First-principles data

## Hf-O hydrolysis step in acidic wet etching of HfO2 (modeled by the HfF3-OHf(OH)3 cluster) with aqueous H3O⁺, hydrolytic pathway, 1 M etchant, 3 added explicit waters
PBE0-D3(BJ)/SMD//B3LYP-D4 results
remark: this method missed its lab check; the metal has fewer neighbors than in many solids, so may react far more easily than its film; the metal may hold too few waters; ωB97M-V's barriers on metals are below measured ones; forms with a further bridge, which can be much lower, were left out
Gibbs energy barrier at 25 °C (largest rise from the reactants or any minimum reached first): 64.8 kJ/mol
log10 of the Eyring rate per bond in s⁻¹ (25 °C, 1 mol/L of etchant): 1.4

## aqueous oxidation of the Si-Si bond of Si(OH)3-SiH2BH3⁻ (a cluster model of boron-doped silicon) by HO2⁻, stepwise oxidative pathway, 1 M etchant, 3 added explicit waters
PBE0-D3(BJ)/SMD//B3LYP-D4 results
remark: this method missed its lab check; continuum solvation is poor at so high a charge
Gibbs energy barrier at 25 °C (largest rise from the reactants or any minimum reached first): 61.3 kJ/mol
log10 of the Eyring rate per bond in s⁻¹ (25 °C, 1 mol/L of etchant): 2.1

## the aqueous oxidation of the Si-As bond of SiF3-AsH2 (a cluster model of arsenic-doped silicon) by H2O2, 3 further explicit waters, etchant at 1 mol/L, multistep oxidation
LC-ωPBE-D3(BJ)/SMD//B3LYP-D4 results
remark: this method missed its lab check
Gibbs energy barrier at 25 °C (largest rise from the reactants or any minimum reached first): 85.0 kJ/mol
log10 of the Eyring rate per bond in s⁻¹ (25 °C, 1 mol/L of etchant): -2.1

## aqueous Si-O scission with HF2⁻ as the etching species (SiF3-OSi(OH)3 cluster for SiO2), no added explicit water, 1 mol L⁻¹ etchant, associative reaction path
ωB97M-V/C-PCM//B3LYP-D4 results
remark: this method missed its lab check; with so few waters the barrier may be far off
Gibbs energy barrier at 25 °C (largest rise from the reactants or any minimum reached first): 59.7 kJ/mol
log10 of the Eyring rate per bond in s⁻¹ (25 °C, 1 mol/L of etchant): 2.3

## aqueous cleavage of the Ge-Ge bond of Ge(OGeH3)(GeH3)2-GeH3 (a cluster model of germanium under its native oxide) by water, associative reaction in pure water with 3 more waters included explicitly
r2SCAN-D4/SMD//B3LYP-D4 results
remark: this method missed its lab check; ωB97M-V's barriers for Ge and SiGe are far above those from measured etch rates
Gibbs energy barrier at 25 °C (largest rise from the reactants or any minimum reached first): 133.3 kJ/mol
log10 of the Eyring rate per bond in s⁻¹ (25 °C, in pure water): -10.6

## reaction of the F⁻ anion with Si(GeH3)(OH)2–GeH3 (model compound for SiGe) that cleaves the Si–Ge linkage in water, associative pathway, 2 additional explicit waters, etchant concentration 1 mol/L
ωB97M-V/C-PCM//B3LYP-D4 results
remark: this method missed its lab check; ωB97M-V's barriers for Ge and SiGe are far above those from measured etch rates
Gibbs energy barrier at 25 °C (largest rise from the reactants or any minimum reached first): 16.4 kJ/mol
log10 of the Eyring rate per bond in s⁻¹ (25 °C, 1 mol/L of etchant): 9.9

## Si–H bond cleavage in the silicon cluster model SiH(SiH3)2-H by OH⁻ in aqueous solution, associative pathway, 2 additional explicit waters, etchant concentration 1 mol/L
r2SCAN-D4/SMD//B3LYP-D4 results
remark: this method missed its lab check; rough, as its top isn't a saddle
Gibbs energy barrier at 25 °C (largest rise from the reactants or any minimum reached first): 47.4 kJ/mol
log10 of the Eyring rate per bond in s⁻¹ (25 °C, 1 mol/L of etchant): 4.5

## oxidation by aqueous H2O2 of the Si–Si bond in silicon modeled as a Si(SiH3)F2–SiH3 cluster, oxidation in a single concerted step, etchant 1 M, no additional explicit water
PBE0-D3(BJ)/SMD//B3LYP-D4 results
remark: this method missed its lab check; a closed shell was kept, though an open one is lower
Gibbs energy barrier at 25 °C (largest rise from the reactants or any minimum reached first): 112.4 kJ/mol
log10 of the Eyring rate per bond in s⁻¹ (25 °C, 1 mol/L of etchant): -6.9

## the aqueous oxidation of the Si-H bond of Si(OSiH3)2(SiH3)-H (a cluster model of silicon's native oxide) by H2O2 with NH3, 3 further explicit waters, etchant at 1 mol/L, its parts already together, multistep oxidation
PBE0-D3(BJ)/SMD//B3LYP-D4 results
remark: this method missed its lab check
Gibbs energy barrier at 25 °C (largest rise from the reactants or any minimum reached first): 61.4 kJ/mol
log10 of the Eyring rate per bond in s⁻¹ (25 °C, 1 mol/L of preassociated etchant): 2.0

## the aqueous cleavage of the Si-N bond of Si(NH2)2(OH)-NH2 (a cluster model of silicon nitride) by two HF, 3 further explicit waters, etchant at 1 mol/L, its parts already together, a second alternative to the lowest path found, associative path
PBE0-D3(BJ)/SMD//B3LYP-D4 results
remark: this method missed its lab check; ωB97M-V's Si-N barriers are far below those from measured etch rates
Gibbs energy barrier at 25 °C (largest rise from the reactants or any minimum reached first): 46.5 kJ/mol

## the aqueous cleavage of the Ge-Ge bond of Ge(OH)2-Ge on an edge of a ten-atom cage cut from germanium and capped with H, as on a (100) face (a cluster model of germanium) by water, 3 further explicit waters, in pure water, direct path with no adduct
ωB97M-V/C-PCM//B3LYP-D4 results
remark: this method missed its lab check; rough, as its top isn't a saddle; ωB97M-V's barriers for Ge and SiGe are far above those from measured etch rates
Gibbs energy barrier at 25 °C (largest rise from the reactants or any minimum reached first): 130.4 kJ/mol
log10 of the Eyring rate per bond in s⁻¹ (25 °C, in pure water): -10.1

## reaction in which aqueous H2O2 retains its O–O bond while splitting the Zr–N bond of a ZrF3-NHZr(OH)3 cluster mimicking an oxidized zirconium nitride surface, 1 M etchant, 3 more waters treated explicitly, bond from the metal to the incoming group forms first
ωB97M-V/SMD//B3LYP-D4 results
remark: this method missed its lab check; the metal has fewer neighbors than in many solids, so may react far more easily than its film; the metal may hold too few waters; ωB97M-V's barriers on metals are below measured ones; forms with a further bridge, which can be much lower, were left out
Gibbs energy barrier at 25 °C (largest rise from the reactants or any minimum reached first): 68.2 kJ/mol
log10 of the Eyring rate per bond in s⁻¹ (25 °C, 1 mol/L of etchant): 0.8